Simulation summary

Crystal	Space group	System	Method	Remark	Result
C18H10Cl2N2	P21/c	-	PBEsol+D3(BJ)	-	hole mass (harmonic mean over directions) 3.540 m_e
ordered PbSe₀.₅S₁.₅	Pmc2₁	-	r²SCAN	doubtful: the gap is so narrow that the bands may be inverted	hole mass (harmonic mean over directions) 0.205 m_e
C₃H₅N₉	P-1	under biaxial strain of +1% in the (001) plane	r2SCAN+D3(BJ)	doubtful	hole mass (harmonic mean over directions) 5.458 m_e
CaSbAsO₆	P312	-	LMBJ	doubtful	hole mass (harmonic mean over directions) 5.334 m_e
KAuCl₄	P2₁/c	-	r²SCAN	doubtful	hole mass (harmonic mean over directions) 3.085 m_e
ordered Cd₀.₂Mg₀.₈S₀.₆Te₀.₄	Imm2	-	r²SCAN	-	hole mass (harmonic mean over directions) 0.603 m_e
ordered W₀.₅Mo₀.₅Se₀.₇₅Te₁.₂₅	Cm	-	mTASK	doubtful	hole mass (harmonic mean over directions) 1.096 m_e
C₇H₄Br₂Se	P2₁/m	-	LDA	doubtful	hole mass (harmonic mean over directions) 2.610 m_e
YSc₂In₂N₅	R3m	under uniaxial strain of +2.25% in the [0001] direction, other dimensions fixed	r²SCAN	-	hole mass (harmonic mean over directions) 0.438 m_e; energy relative to the unstrained cell 6.761 meV/atom; uniaxial stress, positive in tension 8.006 GPa
Cs₂CdTiO₄	I-4	-	AM05	doubtful	hole mass (harmonic mean over directions) 2.628 m_e
AlB₃N₄	Amm2	-	TASK	-	hole mass (harmonic mean over directions) 1.189 m_e
CsHgTlCl₆	P312	-	HSE12s	doubtful	hole mass (harmonic mean over directions) 4.673 m_e
C₁₂H₃₆Cl₁₂O₆S₆Tc₃	P-1	-	rVV10	doubtful	hole mass (harmonic mean over directions) 6.811 m_e
C₂H₈N₂	P2₁/c	pressure: 3 GPa	TASK	doubtful	hole mass (harmonic mean over directions) 1.093 m_e
Ca₂ZrSnS₆	P2₁/c	under biaxial strain of +0.8% in the (001) plane	r²SCAN	-	hole mass (harmonic mean over directions) 0.613 m_e; energy relative to the unstrained cell 1.188 meV/atom; mean in-plane stress, positive in tension 1.128 GPa
Pb₃CdSe₄	I4/mmm	-	LAK	-	hole mass (harmonic mean over directions) 0.171 m_e